Calculated properties

## triiron tetraselenide (P-42m)
r2SCAN meta-GGA results
calculated density: 4.65 g/cm3
cohesion energy: 3.85 eV per atom
measured: Fe3Se4 (monoclinic, pseudo NiAs type, C2/m): density 6.52 g/cm³ (powder, 293 K, X-ray density from cell, neutron diffraction)

## TiWB4 (P6/mmm)
DFT (PBE) results
calculated density: 8.79 g/cm3
ΔE vs. competing phases: 94 meV/atom
cohesion energy: 7.05 eV per atom
total DOS at the Fermi energy: 0.34 per eV per atom

## barium silver titanium selenide BaAg$_{2}$TiSe$_{4}$ (P2)
r2SCAN meta-GGA results
calculated density: 4.95 g/cm3
cohesion energy: 3.96 eV per atom

## Mn(OH)$_{3}$·H$_{2}$O (Pc)
r²SCAN+rVV10 results
calculated density: 2.94 g/cm3
ΔE vs. competing phases: 40 meV/atom
cohesion energy: 3.96 eV per atom

## cesium copper iron oxide Cs$_{2}$CuFeO$_{4}$ (I-4)
r²SCAN+U results
calculated density: 5.16 g/cm3
ΔE vs. competing phases: 134 meV/atom
total DOS at the Fermi energy: 0.29 per eV per atom

## strontium iron oxide Sr$_{9}$FeO$_{10}$ (Cm)
r²SCAN+U results
calculated density: 4.91 g/cm3
ΔE vs. competing phases: 53 meV/atom

## CrB$_{3}$Se$_{6}$ (P6$_{3}$/m)
r2SCAN meta-GGA results
calculated density: 3.95 g/cm3
ΔE vs. competing phases: 29 meV/atom
cohesion energy: 4.03 eV per atom

## magnesium cobalt boride MgCo$_{3}$B$_{2}$ (P6$_{2}$22), spin polarisation off
r2SCAN meta-GGA results
calculated density: 6.39 g/cm3
cohesion energy: 4.87 eV per atom
total DOS at the Fermi energy: 0.868 per eV per atom